Rh (001)/HfO2 (110) (polar orthorhombic hafnia structure) by r2SCAN+rVV10 (remark: this method failed a lab check: a work of adhesion's change between two substrates) -> work of interfacial separation per unit area 1.83 J/m², interfacial work of adhesion (bounded above by 2γ of the metal) 1.83 J/m², wetting angle 114 °
rhombohedral MgAl2Se4 (0001) on top of orthorhombic ScAlN2 (110) [wurtzite (10-10)], lattice match 2 by r2SCAN+rVV10 -> interface separation energy 0.422 J/m², shortest distance across the interface 3.13 Å, interface dipole -0.0122 eV
hexagonal GaN (10-10) on top of tetragonal AgTaF6 (001) by r2SCAN+rVV10 -> interface separation energy 0.867 J/m², shortest distance across the interface 2.13 Å, interface dipole 0.570 eV
Ia-3 Sc2O3(110) on F-43m BN(110) by r2SCAN+rVV10 -> interface separation energy 2.03 J/m², shortest distance across the interface 1.50 Å, interface dipole -3.18 eV
tetragonal NbTe4 (100) on top of hexagonal Ho (0001), lattice match 3 by r2SCAN+rVV10 -> interface separation energy 2.33 J/m², shortest distance across the interface 2.95 Å, contact potential difference V_CPD 1.53 eV
rhombohedral AlF3 (0001) on top of orthorhombic As2O5 (101) by r2SCAN+rVV10 -> interface separation energy 0.833 J/m², shortest distance across the interface 1.67 Å, interface dipole 1.97 eV
hexagonal TaS2 (0001) on top of hexagonal Mg (0001) by r2SCAN+rVV10 -> interface separation energy 1.53 J/m², shortest distance across the interface 2.44 Å, contact potential difference V_CPD 2.24 eV
F-43m BeSe(111)A on R-3m YOF(0001) by r2SCAN+rVV10 -> interface separation energy 1.03 J/m², shortest distance across the interface 1.64 Å, interface dipole 1.45 eV
I4/mmm Bi2O2Te(101) on F-43m GaP(110) by r2SCAN+rVV10 -> interface separation energy 0.507 J/m², shortest distance across the interface 2.63 Å, interface dipole -1.08 eV
rhombohedral MgCN2 (01-12) on top of cubic CaO (100) by r2SCAN+rVV10 -> interface separation energy 0.905 J/m², shortest distance across the interface 2.14 Å, interface dipole 1.08 eV
cubic ZnSe (100) on top of cubic SrO (100), lattice match 2 by r2SCAN+rVV10 -> interface separation energy 0.755 J/m², shortest distance across the interface 1.89 Å, interface dipole 1.42 eV
tetragonal YSi2 (103) on top of zircon-type ZrSiO4 (110) by r2SCAN+rVV10 (remark: this method failed a lab check: work of separation) -> interface separation energy 0.744 J/m²